W(110) on MgSiN2(010) (β-NaFeO2 structure) by r²SCAN+rVV10 with HSE06 band edges → electron barrier height 2.82 eV